DFT results

According to optB88-vdW, MgPb3Se2Te2 (Cmmm, No. 65) (remark: doubtful: it includes the strain energy of another functional's geometry) has a formation enthalpy of -0.7 eV/atom.
According to hybrid DFT (HSE06), Sr10N4SeS3 (P1, No. 1) has a formation enthalpy of -1.2 eV/atom.
According to DFT-LDA, LaPdAs (P-6m2, No. 187) has a formation enthalpy of -1.2 eV/atom.
According to HSE06+D3(BJ), TaPt2S3Se3 (Cm, No. 8) (remark: doubtful: it includes the strain energy of another functional's geometry) has a formation enthalpy of -0.6 eV/atom.
At the SevenNet-0 (machine-learned potential) level, Au3PO4 (I-42m, No. 121) shows a formation enthalpy of -0.6 eV/atom.
According to SG4, Ga2Sn4BiAs (P1, No. 1) (remark: doubtful: it includes the strain energy of another functional's geometry) has a formation enthalpy of 0.1 eV/atom.
According to r2SCAN+rVV10, AlBiS (C2/m, No. 12) (remark: doubtful: it includes the strain energy of another functional's geometry) has a formation enthalpy of -0.6 eV/atom.
According to DFT (r2SCAN), RbKHgTe (F-43m, No. 216) has a formation enthalpy of -0.9 eV/atom.
According to RPA@PBEsol, CsRhS2 (R3m, No. 160) (remark: doubtful: it includes the strain energy of another functional's geometry) has a formation enthalpy of -0.9 eV/atom.
According to DFT-LDA, Y2Pd6Al (C2/m, No. 12) (remark: doubtful: it includes the strain energy of another functional's geometry) has a formation enthalpy of -0.9 eV/atom.
According to PET-OMAD-S+D3(BJ) (machine-learned potential), As4Se2S3 (C2/c, No. 15) has a formation enthalpy of -0.1 eV/atom.
At the PET-OMat-S (machine-learned potential) level, B3Al5As3Sb5 (R3m) shows a formation enthalpy of 0.1 eV/atom.
According to DFT (r2SCAN), TaWAl10 (P312, No. 149) has a formation enthalpy of -0.2 eV/atom.
At the r2SCAN+rVV10 level, SnPt2S4Se2 (P3m1, No. 156) shows a formation enthalpy of -0.5 eV/atom.
According to DFT (r2SCAN), Zn2SiSe4 (Fd-3m, No. 227) has a formation enthalpy of -0.4 eV/atom.
According to WC, Au6In2Ag (C2/m, No. 12) has a formation enthalpy of -0.1 eV/atom.
At the hybrid DFT (HSE06) level, BaMnAl6 (P4/mmm) (remark: doubtful: it relaxed to a cell whose proportions differ from the given one's by over 8%) shows a formation enthalpy of -0.1 eV/atom.
At the DFT (PBEsol) level, TiCo4Ge6 (I-42m) shows a formation enthalpy of -0.3 eV/atom.
At the PET-OMat-S (machine-learned potential) level, Ag4CuNiSn2 (Pm, No. 6) shows a formation enthalpy of 0.0 eV/atom.
At the DFT (r2SCAN) level, Sc6Cu2Ga3Sn (I4mm, No. 107) shows a formation enthalpy of -0.5 eV/atom.
According to DFT (PBEsol), NpSbS (P4/nmm, No. 129) has a formation enthalpy of -0.8 eV/atom.
According to MACE-MPA-0 (machine-learned potential), Ti3Co5 (Cmmm) has a formation enthalpy of -0.3 eV/atom.
According to hybrid DFT (HSE06), MgCdHg2Se4 (R3m, No. 160) (R3m order with 30% unlike pairs) has a formation enthalpy of -0.7 eV/atom.
At the DFT-LDA level, Pb2CdSeTe2 (I4/mmm, No. 139) shows a formation enthalpy of -0.3 eV/atom.